{"formula": "ZnNi2Ga", "sg": "P4/mmm", "xc": "r²SCAN", "calculated band gap [eV]": 0.0}
{"formula": "IrRhAgGa", "sg": "F-43m", "xc": "GGA-PBEsol", "formation energy [eV/atom]": 0.0}